DFT results

Task: estimate the r²SCAN result for rhombohedral Bi(0001) (space group #166) (thickness t = 7.8 Å).
Answer: average distance from each atom to its closest neighbor 3.075 Å, slab thickness between the outermost nuclei 5.848 Å and minimum interatomic distance 3.075 Å

Task: estimate the r²SCAN result for Y₄AgHg₂In(112̄0) (space group #166) (thickness t = 5.2 Å).
Answer: average distance from each atom to its closest neighbor 3.038 Å, slab thickness between the outermost nuclei 3.036 Å and minimum interatomic distance 2.945 Å

Task: estimate the GGA-PBEsol result for RuIr(110) (space group #123) (thickness t = 7.6 Å).
Answer: average distance from each atom to its closest neighbor 2.579 Å, slab thickness between the outermost nuclei 5.544 Å and minimum interatomic distance 2.570 Å

Q: What does GGA-PBEsol give for the (10-10) surface of RhB (space group P63/mmc) (5.8 Å film)?
A: The average distance from each atom to its closest neighbor is 2.050 Å, the slab thickness between the outermost nuclei is 4.696 Å and the minimum interatomic distance is 1.932 Å.

Task: estimate the GGA-PBEsol result for the (11-20) surface of BaSi2 (space group P6/mmm) (16.4 Å film).
Answer: average distance from each atom to its closest neighbor 2.713 Å, slab thickness between the outermost nuclei 14.79 Å and minimum interatomic distance 2.352 Å

Q: What does PBE+D3(BJ) give for a freestanding sheet of Bi₂SbAsSeTe₅ (space group #6) (number of layers: 2)?
A: The average distance from each atom to its closest neighbor is 2.948 Å, the thickness between the outermost atoms is 17.34 Å and the mean interlayer distance is 9.907 Å.

Task: estimate the GGA-PBEsol result for the (111) surface of L12 TiPt3 (space group Pm-3m) (6.8 Å film).
Answer: average distance from each atom to its closest neighbor 2.691 Å, slab thickness between the outermost nuclei 4.444 Å and minimum interatomic distance 2.682 Å

Task: estimate the GGA-PBEsol result for FeNiB₂(010) (space group #11) (thickness t = 7.5 Å) (remark: doubtful).
Answer: average distance from each atom to its closest neighbor 1.918 Å, slab thickness between the outermost nuclei 5.936 Å and minimum interatomic distance 1.759 Å

Task: estimate the GGA-PBE result for CoNiGe₂(010) (space group #26) (thickness t = 6.0 Å).
Answer: average distance from each atom to its closest neighbor 2.310 Å, slab thickness between the outermost nuclei 4.502 Å and minimum interatomic distance 2.292 Å

Q: What does PBE+D3(BJ) give for a freestanding sheet of 3R-NbS₂ (number of layers: 2)?
A: The average distance from each atom to its closest neighbor is 2.467 Å, the thickness between the outermost atoms is 9.071 Å and the mean interlayer distance is 5.934 Å.

Task: estimate the GGA-PBEsol result for PdAuSn₈(010) (space group #21) (thickness t = 11.5 Å).
Answer: average distance from each atom to its closest neighbor 2.771 Å, slab thickness between the outermost nuclei 8.535 Å and minimum interatomic distance 2.731 Å

Task: estimate the GGA-PBE result for a film, in (110) orientation, of TiN (thickness of about 9 Å, with substitution of the outermost Ti by Cr).
Answer: average distance from each atom to its closest neighbor 1.987 Å, thickness between the outermost atoms 7.365 Å and nearest-neighbor distance between a substituted site and the rest of the film 1.891 Å

Task: estimate the GGA-PBE result for Hg₂ZnTe₃(010) (space group #44) (thickness t = 13.7 Å).
Answer: average distance from each atom to its closest neighbor 2.734 Å, slab thickness between the outermost nuclei 11.68 Å and minimum interatomic distance 2.648 Å

Q: What does GGA-PBEsol give for CoAg₂Cu(110) (space group #99) (thickness t = 7.7 Å)?
A: The average distance from each atom to its closest neighbor is 2.482 Å, the slab thickness between the outermost nuclei is 6.136 Å and the minimum interatomic distance is 2.315 Å.

Q: What does GGA-PBE give for NaCu₄Sb₂(112̄0) (space group #166) (thickness t = 4.3 Å)?
A: The average distance from each atom to its closest neighbor is 2.612 Å, the slab thickness between the outermost nuclei is 2.170 Å and the minimum interatomic distance is 2.457 Å.

Q: What does GGA-PBEsol give for the (100) surface of PdNiGeSi (space group Pmn21) (6.8 Å film)?
A: The average distance from each atom to its closest neighbor is 2.319 Å, the slab thickness between the outermost nuclei is 5.210 Å and the minimum interatomic distance is 2.259 Å.